Calculations on Pd5 Sr1 (P6/mmm, No. 191) with r2SCAN+SOC + Boltzmann transport (remark: the same calculation in r2SCAN missed its lab check) yield a λa at 295 K, electron mean free path from (ρλ)_a/ρph,a of 5.60 nm, an electron mean free path λ along c at 295 K, from the ρλ product and the phonon-limited resistivity of 4.15 nm, a current-weighted electron MFP along a at 295 K of 6.98 nm and a λe along c (current-weighted, T = 295 K) of 4.79 nm.
With r²SCAN, we obtain for a bismuth substitutional paired with a hydrogen interstitial defect in Si (charge 0, C3v symmetry, local vibrational mode: the highest of 2, mainly a stretch of Si-H) (remark: the neighbours' giving way would lower it by roughly 1%) a ν_anh(0→1) of the uncoupled mode of 1738 cm⁻¹, an anharmonic first-overtone frequency of 3381 cm⁻¹, an anharmonic v = 0 → 1 transition wavenumber on deuteration (H → D) of 1265 cm⁻¹, an anharmonicity-corrected H/D isotopic wavenumber ratio of 1.374 and a (ν_anh − ν_harm)/ν_harm of -5.2 %.